{"compound": "the transition state of the gas-phase reaction Hf(MeCp)2(CH3)2 + SiF(OH)(OSiH3)2 → Hf(OSiF(OSiH3)2)(MeCp)2(CH3) + CH4", "system": "singlet path; second reactant: a molecular model of a silanol beside a fluoride; surface modeled: silica", "method": "ωB97X-D3(BJ)", "bond-breaking Hf···C distance [Å]": 2.49, "Hf-C Mayer bond order (breaking bond)": 0.77, "bond-breaking H···O distance [Å]": 1.04, "H-O Mayer bond order (breaking bond)": 0.60, "forming Hf–O bond length [Å]": 2.35, "Mayer bond order of the forming Hf-O bond": 0.33}